{"compound": "Ga5N2PAs2", "space_group": "R3m", "system": "-1.6% biaxial strain in the (0001) plane", "method": "PBEsol", "N(E) within ~0.2 eV of E_F [states/eV per atom]": 0.052, "energy relative to the unstrained structure [meV per atom]": 5.413, "⟨σ_∥⟩ (tension positive) [GPa]": -3.204}
{"compound": "CsRbLaRuO6", "space_group": "F-43m", "method": "SCAN+rVV10", "N(E) within ~0.2 eV of E_F [states/eV per atom]": 0.566}
{"compound": "BaMgIn3", "space_group": "I-4m2", "system": "-1.5% uniaxial strain along [100]", "method": "BEEF-vdW", "N(E) within ~0.2 eV of E_F [states/eV per atom]": 0.328, "energy relative to the unstrained structure [meV per atom]": 1.129, "σ (uniaxial, tension positive) [GPa]": -0.733}
{"compound": "LuNb2Al4", "space_group": "No. 139", "method": "PBEsol", "N(E) within ~0.2 eV of E_F [states/eV per atom]": 0.494}
{"compound": "Sc4ZrN5", "space_group": "I4/m", "method": "r2SCAN", "N(E) within ~0.2 eV of E_F [states/eV per atom]": 0.142, "arithmetic mean of the Voigt and Reuss shear moduli [GPa]": 174.8, "E_Hill [GPa]": 416.3, "elastic constant C11 [GPa]": 451.0, "elastic constant C12 [GPa]": 108.3, "elastic constant C13 [GPa]": 110.5}
{"compound": "Au2CuSn", "space_group": "No. 225", "method": "PBEsol+SOC", "N(E) within ~0.2 eV of E_F [states/eV per atom]": 0.274, "Fermi-surface average of v_F [10⁵ m/s]": 8.752}
{"compound": "CuMnS2", "space_group": "No. 194", "system": "on the lattice of CuCoS2", "method": "TASK", "N(E) within ~0.2 eV of E_F [states/eV per atom]": 0.343, "spin polarization near the Fermi level [%]": 85.10, "largest atomic spin magnetic moment [Bohr magnetons]": 3.761}
{"compound": "Y4AsN2Se", "space_group": "No. 10", "method": "PBEsol", "N(E) within ~0.2 eV of E_F [states/eV per atom]": 0.255, "arithmetic mean of the Voigt and Reuss shear moduli [GPa]": 73.88, "E_Hill [GPa]": 183.3, "Poisson's ratio (Hill)": 0.241, "longitudinal wave velocity of the polycrystalline aggregate [km s⁻¹]": 5.978, "polycrystalline shear wave velocity [km s⁻¹]": 3.492}
{"compound": "InAuSb", "space_group": "No. 216", "method": "r2SCAN", "N(E) within ~0.2 eV of E_F [states/eV per atom]": 0.530, "Fermi-surface average of v_F [10⁵ m/s]": 8.271}
{"compound": "InB3P3As", "space_group": "No. 8", "system": "at 6 GPa", "method": "r2SCAN+rVV10", "N(E) within ~0.2 eV of E_F [states/eV per atom]": 0.039}
{"compound": "La2Rh4FeP3", "space_group": "No. 115", "method": "revTPSS", "N(E) within ~0.2 eV of E_F [states/eV per atom]": 0.569, "spin polarization near the Fermi level [%]": -8.41, "largest atomic spin magnetic moment [Bohr magnetons]": 2.708}
{"compound": "Zr3S4Te2", "space_group": "P3m1", "method": "rev-vdW-DF2", "N(E) within ~0.2 eV of E_F [states/eV per atom]": 0.272}